First-principles data

The Si_Hf–W_Hf pair in monoclinic hafnium(IV) oxide (charge +1, spin 1/2, about C1 symmetry, nucleus: W with 7 O at 1.91 to 2.22 Å, part of the defect and with the most spin) was studied in DD-PBE0 on HSE06 geometries, where its local spin population from Voronoi analysis equals 0.746 electrons. Within r²SCAN on HSE06 geometries, the Al_C–S_C pair in cubic carbon (C) [Fd3̄m, No. 227] (charge 0, spin 1/2, about Cs symmetry, nucleus: C with 3 C at 1.48 to 1.55 Å and 1 S at 1.71 Å, 1.71 Å from the atom with the most spin, mean of 2 alike) is found to have a local spin population from Voronoi analysis of 0.175 electrons. Co_Ti in rutile (titanium(IV) oxide) (charge -2, spin 3/2, about D2h symmetry, nucleus: Co with 6 O at 2.05 to 2.08 Å, part of the defect and with the most spin) was studied in DD-PBE0 on HSE06 geometries, where its local spin population from Voronoi analysis equals 2.657 electrons. The Zn_Si–Crᵢ pair in elemental silicon-I (charge 0, spin 2, about Cs symmetry, nucleus: Si with 4 Si at 2.33 to 2.36 Å, 4.86 Å from the atom with the most spin, mean of 2 alike) was studied in r²SCAN on HSE06 geometries, where its local spin population from Voronoi analysis equals 0.011 electrons. Within DFT-HSE06, Rh_Si in 4H-carborundum (4H polytype, charge 0, spin 1/2, on the hexagonal site of Si, about Cs symmetry, nucleus: Rh with 4 C at 1.98 to 2.06 Å, part of the defect and with the most spin) is found to have a local spin population from Voronoi analysis of 0.421 electrons, a local p-channel spin population (PAW-sphere projection) of 0.045 electrons and a d-orbital spin population in the atom's PAW sphere of 0.321 electrons. Within r²SCAN on HSE06 geometries, Zr on Si's site next to interstitial Na in α-quartz SiO2 [P3221] (charge 0, spin 1/2, about C1 symmetry, nucleus: Na with 6 O at 2.14 to 2.47 Å, part of the defect, 3.16 Å from the atom with the most spin) (remark: this charge is never the stable one) is found to have a local spin population from Voronoi analysis of 0.005 electrons. Within DD-PBE0 on HSE06 geometries, the N_O–Si_Y pair in bixbyite yttrium sesquioxide (charge +3, spin 1/2, on the Y site with 6 O at a mean 2.28 Å, about C1 symmetry, nucleus: Y with 6 O at 2.18 to 2.47 Å, 3.37 Å from the atom with the most spin) is found to have a local spin population from Voronoi analysis of 0.006 electrons. Within DD-PBE0 on HSE06 geometries, Pd_Ga in zinc-blende gallium monoarsenide [F4̄3m, No. 216] (charge -1, spin 1, about C3v symmetry, nucleus: As with 4 Ga at 2.45 to 2.47 Å, 6.18 Å from the atom with the most spin, mean of 6 alike) (remark: the ground state is unsure; sensitive to the k-mesh) is found to have a local spin population from Voronoi analysis of 0.033 electrons.